DFT results

Compound; System; Method; Remark; c-axis longitudinal acoustic velocity with piezoelectric stiffening [km s⁻¹]
wurtzite Al0.67Sc0.33N containing 8.33 at.% gallium relative to total cations; (0001) film, -2% epitaxial strain, one Al28Sc16Ga4N48 SQS supercell; DFT (LDA); not checked against measurements; 8.70
wurtzite AlN containing 16.7 at.% gallium relative to total cations; 0 GPa, Al40Ga8N48 quasirandom supercell, single configuration; r2SCAN+rVV10; -; 10.47
wurtzite GaN with Mg on 16.7% of the cation sites and Ti on 16.7% of the cation sites; stress-free, one quasi-random Ga32Mg8Ti8N48 cell; DFT (LDA); not checked against measurements; 7.58
wurtzite-type ZnO containing La at 8.33% of cation sites and charge-balancing cation vacancies at 4.17% of cation sites; 0 GPa, Zn42La4O48 quasirandom supercell, single configuration; r2SCAN+rVV10; not checked against measurements; 6.04
Mg and Ta co-doped wurtzite AlN (16.7% and 8.33% of cation sites, respectively); (0001) film, +2% epitaxial strain, one Al36Mg8Ta4N48 SQS supercell; DFT (PBEsol); not checked against measurements; 8.15
wurtzite Al0.67Sc0.33N with B on 12.5% of the cation sites; stress-free, one quasi-random Al26Sc16B6N48 cell; r2SCAN+rVV10; -; 8.11
wurtzite ZnO containing 25 at.% calcium relative to total cations; (0001) film, 0% epitaxial strain, one Zn36Ca12O48 SQS supercell; DFT (r2SCAN); not checked against measurements; 5.93
Ca and Hf co-doped wurtzite AlN (8.33% and 8.33% of cation sites, respectively); (0001) film, +3% epitaxial strain, one Al40Ca4Hf4N48 SQS supercell; DFT (r2SCAN); not checked against measurements; 8.41
wurtzite GaN with Ti on 12.5% of the cation sites and compensating vacancies on 4.17% of the cation sites; stress-free, one quasi-random Ga40Ti6N48 cell; hybrid DFT (HSE06); not checked against measurements; 7.65
wurtzite AlN containing 4.17 at.% gadolinium relative to total cations; 0 GPa, Al46Gd2N48 quasirandom supercell, single configuration; hybrid DFT (HSE06); -; 10.30
Zn and Zr co-doped wurtzite AlN (16.7% and 16.7% of cation sites, respectively); 0 GPa, Al32Zn8Zr8N48 quasirandom supercell, single configuration; DFT (r2SCAN); -; 8.40
wurtzite AlN containing 25 at.% scandium relative to total cations; (0001) film, 0% epitaxial strain, one Al36Sc12N48 SQS supercell; DFT (LDA); not checked against measurements; 9.11
Mg/O co-substituted wurtzite GaN (8.33% of cation sites Mg, 8.33% of anion sites O); 0 GPa, Ga44Mg4N44O4 quasirandom supercell, single configuration; DFT (LDA); not checked against measurements; 7.98
wurtzite-type Al0.75Sc0.25N containing Ge at 6.25% of cation sites and charge-balancing cation vacancies at 2.08% of cation sites; 0 GPa, Al32Sc12Ge3N48 quasirandom supercell, single configuration; r2SCAN+rVV10; -; 9.01
wurtzite AlN with Sc on 33.3% of the cation sites; stress-free, one quasi-random Al32Sc16N48 cell; hybrid DFT (HSE06); -; 8.83
Ga and La co-doped wurtzite AlN (4.17% and 4.17% of cation sites, respectively); 0 GPa, Al44Ga2La2N48 quasirandom supercell, single configuration; hybrid DFT (HSE06); -; 10.26
Mg and Hf co-doped wurtzite GaN (12.5% and 12.5% of cation sites, respectively); 0 GPa, Ga36Mg6Hf6N48 quasirandom supercell, single configuration; r2SCAN+rVV10; not checked against measurements; 6.82
wurtzite GaN with Mg on 8.33% of the cation sites and Ta on 4.17% of the cation sites; stress-free, one quasi-random Ga42Mg4Ta2N48 cell; DFT (r2SCAN); not checked against measurements; 7.70
wurtzite Al0.75Sc0.25N with Ca on 2.08% of the cation sites and Hf on 2.08% of the cation sites; stress-free, one quasi-random Al34Sc12HfCaN48 cell; DFT (LDA); -; 8.72
wurtzite ZnO containing 66.7 at.% magnesium relative to total cations; (0001) film, +1% epitaxial strain, one Mg32Zn16O48 SQS supercell; DFT (PBEsol); not checked against measurements; 6.85
Mg and Ti co-doped wurtzite GaN (8.33% and 8.33% of cation sites, respectively); (0001) film, -2% epitaxial strain, one Ga40Mg4Ti4N48 SQS supercell; r2SCAN+rVV10; not checked against measurements; 8.20
wurtzite Al0.67Sc0.33N containing 8.33 at.% boron relative to total cations; (0001) film, 0% epitaxial strain, one Al28Sc16B4N48 SQS supercell; r2SCAN+rVV10; not checked against measurements; 8.19
Na and Y co-doped wurtzite ZnO (4.17% and 4.17% of cation sites, respectively); 0 GPa, Zn44Na2Y2O48 quasirandom supercell, single configuration; DFT (PBEsol); not checked against measurements; 6.05
wurtzite Al0.67Sc0.33N with Y on 8.33% of the cation sites; (0001) film at +2% biaxial strain, one quasi-random Al28Sc16Y4N48 cell; DFT (PBEsol); not checked against measurements; 7.75
Mg and Hf co-doped wurtzite AlN (16.7% and 16.7% of cation sites, respectively); (0001) film, 0% epitaxial strain, one Al32Mg8Hf8N48 SQS supercell; DFT (PBEsol); not checked against measurements; 7.42
wurtzite AlN containing 8.33 at.% lutetium relative to total cations; (0001) film, +2% epitaxial strain, one Al44Lu4N48 SQS supercell; DFT (PBEsol); not checked against measurements; 8.75
wurtzite-type Zn0.67Mg0.33O containing In at 8.33% of cation sites and charge-balancing cation vacancies at 4.17% of cation sites; 0 GPa, Zn26Mg16In4O48 quasirandom supercell, single configuration; DFT (r2SCAN); not checked against measurements; 5.78
wurtzite GaN containing 33.3 at.% scandium relative to total cations; (0001) film, -3% epitaxial strain, one Ga32Sc16N48 SQS supercell; DFT (LDA); not checked against measurements; 7.67
wurtzite GaN containing 33.3 at.% indium relative to total cations; 0 GPa, Ga32In16N48 quasirandom supercell, single configuration; DFT (LDA); not checked against measurements; 7.18
wurtzite Al0.67Sc0.33N with In on 2.08% of the cation sites; stress-free, one quasi-random Al31Sc16InN48 cell; r2SCAN+rVV10; -; 8.67
Mg and Hf co-doped wurtzite AlN (25% and 25% of cation sites, respectively); 0 GPa, Al24Mg12Hf12N48 quasirandom supercell, single configuration; r2SCAN+rVV10; -; 6.63
Ca and Si co-doped wurtzite Al0.67Sc0.33N (8.33% and 8.33% of cation sites, respectively); 0 GPa, Al24Sc16Si4Ca4N48 quasirandom supercell, single configuration; DFT (r2SCAN); -; 8.50